Computed values

MnSc2HfSe6 in R3 by r2SCAN+rVV10 => theoretical band-gap energy 1.1 eV
Ti2ON2 in P1 by hybrid DFT (HSE06) => theoretical band-gap energy 2.1 eV
YBi2OsO7 in Amm2 by hybrid DFT (HSE06) => theoretical band-gap energy 1.8 eV
CuBa4O4 in R-3m by DFT (r2SCAN) => theoretical band-gap energy 0.0 eV
CsCN in R3m by hybrid DFT (HSE06) => theoretical band-gap energy 6.2 eV
OsAlO4 in P21/c by DFT (r2SCAN) => theoretical band-gap energy 0.5 eV
AlN in Fm-3m by hybrid DFT (HSE06) => theoretical band-gap energy 6.1 eV [experiment: AlN (P63mc): band gap 6.02 eV (298 K, direct)]
CuLa3O5 in P21/m, treated as non-magnetic by DFT (r2SCAN) => theoretical band-gap energy 3.0 eV